Calculated properties

amorphous SiO2 with 4.1 F per nm², etch step (*O)3SiF + CHF3(g) → (*O)2SiF2 + *OCHF2 (CHF3 breaking the Si-O back bond), at the Si that starts bonded to F at 1.56, O at 1.61, O at 1.62 and O at 1.64 Å, whose 1.64 Å bond breaks, 1.45 nm² cell / transition-state theory on RPBE//r2SCAN+rVV10 (remark: r2SCAN+rVV10 missed its lab check on barriers; a lower path may exist; one patch of a glass that a learned potential made; one site of one small amorphous model; the surface is metastable, as it has a lower form) / log10 of the rate of crossing the barrier in s⁻¹ (from the gas at 1 Torr, per free site, 25 °C): -53.3 / log10 of the rate of crossing the barrier in s⁻¹ (from the gas at 1 Torr, per free site, 250 °C): -29.6 / log10 of the rate of crossing the barrier in s⁻¹ (from the gas at 1 Torr, per free site, 600 °C): -16.7